First-principles data

We ran r2SCAN on Be on In's site next to P on In's site in zinc-blende InP in F-43m (charge 0, Cs symmetry, local vibrational mode: the 4th highest of 13 found about its light atoms) (remark: further local modes may be missing) and found that its KE(defect P)/KE(mode) is 0.53, its fraction of the mode's kinetic energy on one P atom 2.28 Å from the defect P (larger fraction of 2 such atoms) is 0.18, its fractional contribution to the mode kinetic energy from the lesser contributor of 2 phosphorus atoms 2.28 Å from the defect's phosphorus is 0.18, its fraction of the mode's kinetic energy on one P atom 2.31 Å from the defect P atom is 0.05 and its angle of the mode eigenvector to a ⟨110⟩ axis at the defect's phosphorus atom is 1 °.
When O on As's site in zinc-blende AlAs in F-43m (charge +1, C3v symmetry, local vibrational mode: the highest of 5, 2-fold degenerate) is calculated with r2SCAN (remark: the structure may be metastable in r2SCAN), the KE(defect O)/KE(mode) is 0.71, the highest single-atom kinetic energy fraction of the mode among 3 Al neighbors at 1.94 Å from the defect O atom is 0.07, the fraction of the mode's kinetic energy on an Al atom 1.94 Å from the defect's O (2nd largest fraction among 3 such atoms) is 0.07 and the proportion of the vibrational mode's kinetic energy carried by an Al neighbour 1.94 Å away from the O of the defect (3rd greatest share of 3 such neighbours) is 0.06.